First-principles data

According to r2SCAN shifted to the HSE06 gap, Ir1 K1 O8 P2 (space group C2/m, No. 12) has a refractive index at long wavelengths of 2.31, an electronic permittivity of 5.35, a refractive index at 589 nm of 3.06, a birefringence at long wavelengths of 0.527, a birefringence at 589 nm of 2.396 and an onset of direct absorption at 1 per μm of 1.55 eV.

According to r2SCAN+rVV10 shifted to the HSE06 gap, sodium niobium selenide (Na3NbSe4) (space group P-43m, No. 215) has a refractive index at long wavelengths of 1.83, an electronic permittivity of 3.34, a refractive index at 589 nm of 1.94, a Abbe number of 8.4, an onset of direct absorption at 1 per μm of 3.42 eV and a calculated onset above band gap of 0.19 eV.

At the r2SCAN shifted to the HSE06 gap level, lanthanum zinc palladium oxide (La2ZnPdO6) (space group P21/c, No. 14) shows a refractive index at long wavelengths of 2.46, an electronic permittivity of 6.05, a refractive index at 589 nm of 2.62, a birefringence at long wavelengths of 0.029, a birefringence at 589 nm of 0.035 and a Abbe number of 11.

At the r2SCAN shifted to the HSE06 gap level, sodium uranium molybdenum oxide (Na6U2Mo4O21) (space group P-1, No. 2) shows a refractive index at long wavelengths of 1.93, an electronic permittivity of 3.73, a refractive index at 589 nm of 1.98, a birefringence at long wavelengths of 0.055, a birefringence at 589 nm of 0.070 and a Abbe number of 26.

At the r2SCAN+U shifted to the HSE06 gap level, scandium tin molybdenum oxide (ScSnMoO6) (space group P42nm, No. 102) shows a refractive index at long wavelengths of 2.29, an electronic permittivity of 5.26, a refractive index at 589 nm of 2.44, a birefringence at long wavelengths of 0.080, a birefringence at 589 nm of 0.067 and an onset of direct absorption at 1 per μm of 2.37 eV.

According to r2SCAN+rVV10 shifted to the HSE06 gap, copper gold gallium telluride (CuAuGa2Te4) (space group I-4, No. 82) has a refractive index at long wavelengths of 3.39, an electronic permittivity of 11.5, a refractive index at 589 nm of 4.34, a birefringence at long wavelengths of 0.005, a birefringence at 589 nm of 0.146 and an onset of direct absorption at 1 per μm of 0.96 eV.

According to r2SCAN+rVV10 shifted to the HSE06 gap, Ba1 Cl1 S1 Tl1 (space group R3m, No. 160) has a refractive index at long wavelengths of 2.13, an electronic permittivity of 4.55, a refractive index at 589 nm of 2.24, a birefringence at long wavelengths of 0.032, a birefringence at 589 nm of 0.041 and a Abbe number of 14.

As measured, PbO (Pbcm) has a refractive index of 2.51 (massicot, at 589 nm) and a size of the birefringence of 0.2 (massicot). According to r2SCAN+rVV10 shifted to the HSE06 gap, orthorhombic PbO has a refractive index at long wavelengths of 2.46, an electronic permittivity of 6.03, a refractive index at 589 nm of 2.62, a birefringence at long wavelengths of 0.087, a birefringence at 589 nm of 0.123 and a Abbe number of 11.

At the r2SCAN shifted to the HSE06 gap level, α-Mg2C3 shows a refractive index at long wavelengths of 2.35, an electronic permittivity of 5.51, a refractive index at 589 nm of 2.50, a birefringence at long wavelengths of 0.880, a birefringence at 589 nm of 1.085 and an onset of direct absorption at 1 per μm of 3.57 eV.

According to r2SCAN+rVV10 shifted to the HSE06 gap, C12H13Br2N3Pd (space group P-1, No. 2) has a refractive index at long wavelengths of 1.86, an electronic permittivity of 3.46, a refractive index at 589 nm of 1.92, a birefringence at long wavelengths of 0.350, a birefringence at 589 nm of 0.397 and a Abbe number of 20.

At the r2SCAN+U+rVV10 shifted to the HSE06 gap level, potassium bismuth manganese chloride (KBiMn2Cl8) (space group P-1, No. 2) shows a refractive index at long wavelengths of 1.89, an electronic permittivity of 3.57, a refractive index at 589 nm of 1.95, a birefringence at long wavelengths of 0.047, a birefringence at 589 nm of 0.056 and a Abbe number of 21.

At the r2SCAN+rVV10 shifted to the HSE06 gap level, francium uranium sulfide (Fr4US5) (space group I4, No. 79) shows a refractive index at long wavelengths of 2.11, an electronic permittivity of 4.44, a refractive index at 589 nm of 2.29, a birefringence at long wavelengths of 0.128, a birefringence at 589 nm of 0.186 and an onset of direct absorption at 1 per μm of 2.45 eV.